Calculated properties

- metal–insulator–metal stack of o-Hf0.5Zr0.5O2 and two W(001) contacts, enriched in oxygen by 6.0 atoms per nm², O atom (bonded to 1 W at 2.02 Å and 2 Hf at 2.11 to 2.32 Å; 1.7 Å into the orthorhombic Hf0.5Zr0.5O2 from the electrode's outer plane that the polarization points away from) in a stack: LAK ΔSCF on r2SCAN geometries (remark: atoms' shifts narrowly missed their lab check; one small model of the interface; the stack has a lower, rebuilt form; the oxide's binding energies are probably too high) binding energy of the oxygen 1s core level from the Fermi energy, calibrated using one experimental line 529.97 eV
- clean Cu(111), pentakis(dimethylamido)tantalum adsorbed on a full inhibitor layer of butanethiol (bound by BuSH → C4H9S* + ½ H2; 6.1 per nm²), simulation cell cross-section 1.48 nm²: optB88-vdW//r2SCAN+rVV10 (remark: not checked against measurements) molecular E_ads, negative for exothermic adsorption -0.74 eV
- atomic Cl adsorbed on bare Ni(111), coverage 1.20 per nm²: r2SCAN+rVV10 d_min(Cl_ads-Ni_surf) 2.28 Å
- non-crystalline Ga-Zn oxide of metal composition Ga:Zn = 2:1, O atom (bonded to 3 Ga at 1.85 to 1.91 Å), melt-quench model no. 1, without defects: r2SCAN with semicore states (remark: such values missed their lab check; a learned potential made the glass) NQCC C_Q for ¹⁷O 5.14 MHz